Simulation summary

Formula; Case; Method; Remark; Transition-state energy (relative to the separated reactants) [eV]; Reverse barrier (from the adsorbed products) [eV]
α-cristobalite SiO2(101) with 4.9 single silanols per nm²; "reaction O-Sn(NMe2)3* + H → O-Sn(NMe2)2* + HNMe2 (ligand's removal by a hydrogen atom; following O-H* + Sn(NMe2)4 → O-Sn(NMe2)3* + HNMe2; the grafted Sn is bonded to one O of the surface), 1.63 nm² cell"; HSE06-D3(BJ)//r2SCAN+rVV10; "not checked against measurements; a barrierless path may exist; a lower path may exist"; 0.05; 2.59